Computed values

r2SCAN run on MnTiN2 (space group P4/nmm) finished: density = 5.69 g/cm³, energy above competing phases = 30 meV/atom, cohesive energy = 5.61 eV/atom, states at Fermi level = 0.32 per eV per atom
r2SCAN run on sodium chromate (Na2CrO4) (space group #70) finished: density = 2.82 g/cm³, energy above competing phases = -130 meV/atom, cohesive energy = 4.49 eV/atom [experiment: Na2CrO4 (Cmcm): density = 2.72 g/cm³, cohesive energy = 2950.1 kJ/mol, or 4.368 eV per atom (298 K)]
r2SCAN+rVV10 run on Be2GeSiAs4 (space group #7) finished: density = 4.53 g/cm³, cohesive energy = 3.87 eV/atom
r2SCAN run on Ni6NbZr (space group #187) finished: density = 8.99 g/cm³, energy above competing phases = 13 meV/atom, cohesive energy = 5.33 eV/atom, states at Fermi level = 0.55 per eV per atom
r2SCAN+rVV10 run on In2BaSe2 (space group #166) finished: density = 5.60 g/cm³, energy above competing phases = 74 meV/atom, cohesive energy = 3.74 eV/atom
r2SCAN run on Ga6Er (space group #125) finished: density = 7.49 g/cm³, energy above competing phases = -5 meV/atom, states at Fermi level = 0.16 per eV per atom
r2SCAN+rVV10 run on NaBa2La2Zn12 (space group I4/mmm) finished: density = 5.65 g/cm³, energy above competing phases = 12 meV/atom, cohesive energy = 2.30 eV/atom, states at Fermi level = 0.58 per eV per atom
r2SCAN run on Zr12As13 (space group #10) finished: density = 6.47 g/cm³, energy above competing phases = 41 meV/atom, cohesive energy = 5.47 eV/atom, states at Fermi level = 0.39 per eV per atom
r2SCAN+rVV10 run on CuKRbP (space group #11) finished: density = 3.39 g/cm³, energy above competing phases = 0 meV/atom, cohesive energy = 2.77 eV/atom
r2SCAN run on Ga17Os6Sc6 (space group #225) finished: density = 8.96 g/cm³, energy above competing phases = 23 meV/atom, cohesive energy = 4.67 eV/atom, states at Fermi level = 0.36 per eV per atom
r2SCAN+rVV10 run on Hg8Pd20Ta11 (space group #59) finished: density = 14.17 g/cm³, energy above competing phases = 22 meV/atom, cohesive energy = 5.12 eV/atom, states at Fermi level = 0.53 per eV per atom
r2SCAN run on Hf15Ti7RuWO48 (space group Cmm2) finished: density = 7.94 g/cm³, energy above competing phases = 65 meV/atom, cohesive energy = 7.31 eV/atom